DFT results

## HoBi2O4Br [P4/mmm]
DFT-r2SCAN results
conduction-band effective mass parallel to the ab plane: 0.22 m₀
electron effective mass along [001]: 0.47 m₀

## LiSb3O4Br2 [Amm2]
DFT-r2SCAN results
electron effective mass along the b axis: 0.39 m₀
electron effective mass m_e* along the a direction: 0.52 m₀
electron effective mass along [001]: 1.3 m₀

## C12H21ClO3Sn2 [P-1]
r2SCAN+rVV10 results
m_e* at 8° from [11−1]: 0.49 m₀
m_e* at 14° from [111]: 0.85 m₀
m_e* at 19° from [1−10]: 0.90 m₀

## K3InAs2 [Ibam]
r2SCAN+rVV10 results
electron effective mass m_e* along the a direction: 0.16 m₀
electron effective mass along [001]: 0.17 m₀
electron effective mass along the b axis: 0.18 m₀

## C13H14ClN3O2 [P21]
r2SCAN+rVV10 results
electron effective mass along the b axis: 4.1 m₀
electron mass 9° off the ab-plane normal: 7.9 m₀
effective electron mass at 9° to the a direction: 30 m₀

## CsInSnBr6 [P312]
r2SCAN+rVV10 results
conduction-band effective mass parallel to the ab plane: 1.3 m₀
electron effective mass along [001]: 0.93 m₀

## SrAgP2O7 [P21/c]
DFT-r2SCAN results
effective electron mass at 3° to the a direction: 34 m₀

## C16H18Br2N2Zn [P21/m]
r2SCAN+rVV10 results
electron effective mass m_e* along the a direction: 2.9 m₀
electron effective mass along the b axis: 4.9 m₀